Computed values

Calculations on a substitutional platinum impurity at the gold site (next to 6 Au, 6 La and 2 Sr) in SrLa5Au6 (No. 12) (site fraction 1/18) with mBEEF (remark: doubtful: it includes the strain energy of another functional's geometry) yield a substitution energy E_sub of -0.4 eV.

Calculations on Ca3CoRhO6 (No. 167) with HSE06 yield a density of electronic states g(E) within roughly 0.4 eV on either side of the Fermi level of 0.015 states/eV per atom and a max. atomic spin moment ms of 3.090 Bohr magnetons. Measurements on Ca3CoRhO6 (R-3c) find an ordered moment of 3.7 μB (for Co, along c, ordered trigonal prismatic Co site, neutron diffraction).

Calculations on a (11-20)-oriented SnGe8C surface (No. 160) (7.9 Å slab) with PET-MAD-S 1.6 (machine-learned potential) yield an E_surf of 0.8 J/m2.

With r²SCAN, we obtain for the neutral bromine vacancy in RbBrCl2 (No. 194) (32-site supercell) a total spin moment per cell of 0.995 Bohr magnetons and a max. atomic spin moment ms of 0.211 Bohr magnetons.

With r²SCAN, we obtain for La4PdPSeS (P2/m) an E_form of -1.8 eV atom⁻¹.

Calculations on Ti5V7 (P-3m1) with GGA-PBEsol yield a density of electronic states g(E) within roughly 0.4 eV on either side of the Fermi level of 1.843 states/eV per atom.

With GGA-PBEsol, we obtain for YMnFeGe2 (No. 22) a density of electronic states g(E) within roughly 0.4 eV on either side of the Fermi level of 0.631 states/eV per atom, a spin polarisation in the vicinity of the Fermi level of -21.95 %, a max. atomic spin moment ms of 2.232 Bohr magnetons and an alloy formation enthalpy from the I4/mmm parent compounds YMn2Ge2 and YFe2Ge2 of -12.47 meV per atom.

Calculations on Mn2Rh3Ge (No. 65) with GGA-PBEsol yield a longitudinal wave velocity of the polycrystalline aggregate of 5.723 km s⁻¹, a polycrystalline shear wave velocity of 2.976 km s⁻¹ and a Debye characteristic temperature from elastic data of 416.1 K.

Calculations on the neutral gallium vacancy in ordered Ga0.25Al0.75As0.5P0.5 (No. 6) (32-site supercell) with r²SCAN yield a theoretical width of the largest electronic gap close to EF of 1.137 eV and a theoretical highest occupied to lowest unoccupied eigenvalue gap of 0.114 eV.

Calculations on a (110)-oriented MnRhTe surface (No. 216) (10.7 Å slab) with r²SCAN yield a density of electronic states g(E) within roughly 0.2 eV on either side of the Fermi level of 0.445 states/eV per atom, a spin polarisation in the vicinity of the Fermi level of 67.37 % and a max. atomic spin moment ms of 4.103 Bohr magnetons.

Calculations on a (11-20)-oriented ordered Cd0.6Zn0.4S0.2Se0.8 surface (No. 160) (6.2 Å slab) with HSE06 yield a theoretical bandgap of 2.6 eV.

With r2SCAN+SOC, we obtain for a (110)-oriented Cu2HgSiS2Se2 surface (No. 42) (11.1 Å slab) (remark: doubtful: it includes the strain energy of another functional's geometry) an E_surf of 0.6 J/m2.